amorphous HfO2 between TiN(001) electrodes with 5.2 more O per nm², added O atom (bonded to 6 Ti at 2.19 to 2.24 Å; 4.3 Å into the electrode from the electrode's outer plane) at O on N's site (4.3 Å into the electrode from the electrode's outer plane) in a stack by r2SCAN (remark: one small model of the interface; the stack has a lower, rebuilt form) => oxygen net charge from Bader partitioning of the ground-state density -1.47 e
gas-phase dissociative electron attachment e⁻ + Ir(MeCp)(C4H6) → Ir(C4H6) + MeCp⁻, ligand: butadiene by ωB97M-V//ωB97X-D3(BJ) (remark: not checked against measurements) => 0 K thermochemical limit for the reaction 3.94 eV
sinoite (disilicon dinitride oxide), (O_{N} + V_{N}) complex, charge +1, spin 1/2, about C1 symmetry, nucleus: O with 2 Si at 1.61 to 1.64 Å, 1.61 Å from the atom with the most spin by r2SCAN on HSE06 geometries (remark: this charge is never the stable one; in a test radical the isotropic part was over 25% off the all-electron value) => ¹⁷O hyperfine coupling (A_xx + A_yy + A_zz)/3 -41.8 MHz, uniaxial hyperfine constant b of the oxygen-17 nucleus (A∥ = a + 2b) -11.8 MHz
amorphous SiO2 with 4.1 OH per nm², etch step (*O)SiF3 + H2O(g) + H2O(g) → *OH + H2O(g) + SiF3(OH)(g) (H2O breaking the last Si-O back bond, with a second H2O as the proton's relay; once the site has reacted with 2 HF), at the Si that starts bonded to F at 1.56, F at 1.57, F at 1.57 and O at 1.60 Å, whose 1.60 Å bond breaks, 1.45 nm² cell by HSE06-D3(BJ)//r2SCAN+rVV10 (remark: one patch of a glass that a learned potential made; one site of one small amorphous model; the surface is metastable, as it has a lower form) => calculated electronic gap of the starting thin slab model, counting surface states 7.52 eV, E_HOMO − E_vac of the slab before reaction -9.15 eV, pre-reaction lowest unoccupied energy level of the slab with respect to vacuum -1.63 eV, calculated thin-slab band gap including surface states after the reaction step and removal of any gaseous product 7.53 eV, E_HOMO − E_vac of the slab (after the step, any gaseous product desorbed) -8.92 eV, lowest unoccupied eigenvalue of the reacted slab, referenced to the vacuum level, with no gas-phase products present -1.39 eV